DFT results

BaBi in C2/m, monoclinic | PET-OMAD-S (machine-learned potential) | volume per atom 40.5 Å³ per atom